DFT results

According to DFT-r2SCAN, Ba4ZnGa3 (space group Pmm2) has a normalized volume derivative of the magnetic moment, (V/M)(dM/dV) of 3.82 and a bulk modulus of 24.9 GPa.